Simulation summary

## orthorhombic AgCu2Sn(100) surface (space group Pmmn, #59), t_film = 6.6 Å
PW91 results
remark: doubtful
electronic density of states near the Fermi level (within about 0.2 eV): 0.362 states/eV per atom

## orthorhombic PdTa2Se5 (space group Cmcm, #63), 2D slab, 1-layer-thick film
PBE+D3(BJ) results
electronic density of states near the Fermi level (within about 0.2 eV): 0.209 states/eV per atom

## trigonal Co2AlPb2(10-10) surface (space group P-3m1, #164), t_film = 6.9 Å
RPBE results
electronic density of states near the Fermi level (within about 0.2 eV): 0.981 states/eV per atom

## NbSe2 (space group P63/mmc), sheet, 1 layer
r²SCAN+D3(BJ)-ATM results
electronic density of states near the Fermi level (within about 0.2 eV): 0.885 states/eV per atom

## Ni2GeSi (space group Pmn21), (100) surface, 6.7 Å film
PBE results
electronic density of states near the Fermi level (within about 0.2 eV): 0.425 states/eV per atom

## Ti2SeS (space group P-6m2), (11-20) surface, 6.6 Å film
PBEsol results
electronic density of states near the Fermi level (within about 0.2 eV): 0.766 states/eV per atom

## tetragonal PbSi2Ge3(100) surface (space group I-4m2, #119), t_film = 8.2 Å
PBE results
electronic density of states near the Fermi level (within about 0.2 eV): 0.321 states/eV per atom

## Hf5TiC6 (space group C2/m), (100) surface, 9.7 Å film
PBEsol results
electronic density of states near the Fermi level (within about 0.2 eV): 0.304 states/eV per atom

## orthorhombic rhodium germanide (RhGe) (space group Pnma, #62)
PBEsol results
electronic density of states near the Fermi level (within about 0.2 eV): 0.473 states/eV per atom

## 2H-tantalum(IV) sulfide, 2D slab, 2 layers thick
LDA (VWN) results
electronic density of states near the Fermi level (within about 0.2 eV): 0.745 states/eV per atom

## monoclinic Ni3Bi4(001) surface (space group C2/m, #12), t_film = 16.6 Å
LDA results
electronic density of states near the Fermi level (within about 0.2 eV): 0.579 states/eV per atom

## η2-AlCu(100) surface, t_film = 8.9 Å
r2SCAN results
electronic density of states near the Fermi level (within about 0.2 eV): 0.324 states/eV per atom

## indium bismuthide (InBi), (100)-oriented slab, ~10 Å thick, outermost Bi replaced by P
RPBE results
remark: doubtful
electronic density of states near the Fermi level (within about 0.2 eV): 0.287 states/eV per atom

## Cr3Se4 (space group C2/m), (001) surface, 16.8 Å film
LDA results
electronic density of states near the Fermi level (within about 0.2 eV): 0.481 states/eV per atom
spin polarisation near the Fermi level: 30.15 %
largest single-site spin moment (m_max): 3.496 μ_B

## fluorite-type cobalt disilicide(110) surface (space group Fm-3m, #225), t_film = 3.8 Å
PBE results
electronic density of states near the Fermi level (within about 0.2 eV): 0.647 states/eV per atom

## titanium (Ti), (0001)-oriented slab, thickness t ≈ 12 Å
PBE results
electronic density of states near the Fermi level (within about 0.2 eV): 0.948 states/eV per atom